| compound | space group | theory | electron band mass [m₀] |
|---|---|---|---|
| calcium zinc oxide (CaZnO₂) | #115 | PBEsol | 0.27 |
| MgSSe₂Zn₂ | #36 | HISS | 0.19 |
| ordered Mg₀.₂Zn₀.₈Se₀.₆Te₀.₄ | #160 | PBEsol | 0.10 |
| LiTiPdGa | F-43m | SCAN | 2.16 |